When rhombohedral Li<sub>2</sub>TaNbO<sub>6</sub> (lithium tantalum niobium oxide) (R-3) (-1% biaxial strain in the (10-10) plane) is calculated with GGA-PBE, the unit-cell edge length c is 13.71 Å, the calculated density is 5.951 g/cm3, the average nearest-neighbour interatomic distance is 1.985 Å, the shortest bond length from O to its first coordination sphere is 1.983 Å, the longest O bond length in the first coordination shell is 2.001 Å and the (10-10) out-of-plane strain is 0.643 %.